- ordered Zr0.5Ti0.5CoGe [Pmn2_1, No. 31]: DFT (r2SCAN) density of states within about 0.4 eV of the Fermi level 0.703 states/eV per atom, energy of mixing from ZrCoGe and TiCoGe in the Pnma structure 16.83 meV/atom